Calculated properties

PBEsol (partly with r2SCAN force constants) + T-matrix and Boltzmann transport gives a lanthanum dopant on a gallium site in wurtzite GaN [P63mc, hexagonal] (neutral, 1e20 defects/cm³) (remark: the same calculation in r2SCAN missed its lab check; from a small supercell, whose images affect the defect strongly) a lattice thermal conductivity perpendicular to the c axis at 300 K of 88.3 W/(m·K) and a lattice contribution to the thermal conductivity in the c direction at 300 K of 85.7 W/(m·K).
HSE06 (partly with r2SCAN force constants) + T-matrix and Boltzmann transport predicts that an oxygen dopant on a carbon site in 3C-SiC (charge +2, no free-carrier scattering, 1e20 defects/cm³) (remark: the same calculation in r2SCAN missed its lab check on dopants that give free carriers; may not be converged in the phonon mesh) has a phonon thermal conductivity at 300 K with the defect's mass mismatch but unchanged force constants of 534 W/(m·K).
PBEsol (partly with r2SCAN force constants) + T-matrix and Boltzmann transport gives a substitutional fluorine impurity in cubic diamond (C) (charge +2, 1 unpaired electron, no free-carrier scattering) (remark: the same calculation in r2SCAN missed its lab check on dopants that give free carriers; leaves out scattering by the defect's spin or reorientation; from a small supercell, whose images affect the defect strongly; rough, as a distortion around the defect is nearly unstable; rough, as it relaxed to another structure than r2SCAN's; that move may be an artifact of one k-point) a kL (300 K, defect conc. 1e17 cm⁻³) of 2300 W/(m·K), a phononic thermal conductivity at 300 K with 1 × 10¹⁸ defects per cubic centimeter of 2190 W/(m·K), a lattice heat conductivity for 1 × 10¹⁹ defects per cubic centimeter at 300 K of 1600 W/(m·K) and a lattice thermal conductivity (LTC) with 1 × 10^20 defects/cm^3 at T = 300 K of 631 W/(m·K).
r2SCAN + T-matrix and Boltzmann transport predicts that a tin dopant on an indium site in wurtzite InN [P63mc, hexagonal] (charge +1, no free-carrier scattering, 1e20 defects/cm³, averaged over directions) (remark: this method missed its lab check on dopants that give free carriers; the defect's scattering is probably a little low) has a κ_lat at 300 K with the defect modeled as a pure force-constant perturbation of 95.7 W/(m·K).
r2SCAN + T-matrix and Boltzmann transport gives an indium dopant on a gallium site in zincblende GaSb [F-43m, cubic] (neutral) (remark: this method missed its lab check) a kL (300 K, defect conc. 1e17 cm⁻³) of 36.2 W/(m·K), a phononic thermal conductivity at 300 K with 1 × 10¹⁸ defects per cubic centimeter of 36.0 W/(m·K), a lattice heat conductivity for 1 × 10¹⁹ defects per cubic centimeter at 300 K of 34.3 W/(m·K), a lattice thermal conductivity (LTC) with 1 × 10^20 defects/cm^3 at T = 300 K of 26.3 W/(m·K) and a κ_lat(300 K) at a defect concentration of 1×10²¹ cm⁻³ of 14.2 W/(m·K).
r2SCAN + T-matrix and Boltzmann transport gives a hydrogen dopant on an oxygen site in monoclinic HfO2 [P21/c, monoclinic] (threefold O site, charge +1, no free-carrier scattering, 1e20 defects/cm³, averaged over directions) (remark: this method missed its lab check on dopants that give free carriers; the defect's scattering is probably a little low; the host's anharmonic force constants fit less well than usual) a lattice thermal conductivity (T = 300 K, boundary mean free path Λb = 20 nm) of 5.09 W/(m·K), a lattice thermal conductivity (T = 300 K, boundary mean free path Λb = 100 nm) of 7.82 W/(m·K) and a lattice thermal conductivity (T = 300 K, boundary mean free path Λb = 1000 nm) of 10.8 W/(m·K).
HSE06 (partly with r2SCAN force constants) + T-matrix and Boltzmann transport gives Bi on Al's site in α-Al2O3 [R-3c] (neutral, 1e20 defects/cm³) (remark: the same calculation in r2SCAN missed its lab check; may not be converged in the phonon mesh) a lattice thermal conductivity perpendicular to the c axis at 300 K of 23.0 W/(m·K) and a lattice contribution to the thermal conductivity in the c direction at 300 K of 24.0 W/(m·K).
PBEsol (partly with r2SCAN force constants) + T-matrix and Boltzmann transport predicts that the copper interstitial in zincblende GaP [F-43m, cubic] (charge +1, no free-carrier scattering, 1e20 defects/cm³) (remark: the same calculation in r2SCAN missed its lab check on dopants that give free carriers; the defect's scattering is probably a little low; may not be converged in the phonon mesh) has a lattice thermal conductivity (T = 300 K, boundary mean free path Λb = 20 nm) of 6.06 W/(m·K), a lattice thermal conductivity (T = 300 K, boundary mean free path Λb = 100 nm) of 12.0 W/(m·K) and a lattice thermal conductivity (T = 300 K, boundary mean free path Λb = 1000 nm) of 20.4 W/(m·K).